{"compound": "an As vacancy with added S near the interface of Al2O3 on As-terminated In0.5Ga0.5As(001)", "system": "1.1 Å into the In0.5Ga0.5As from interface 1, the upper As-terminated (001) face of In0.5Ga0.5As against Al2O3", "method": "TASK", "remark": "one site in one model; shallow levels aren't counted", "stable charge across the gap of In0.5Ga0.5As [e]": 1}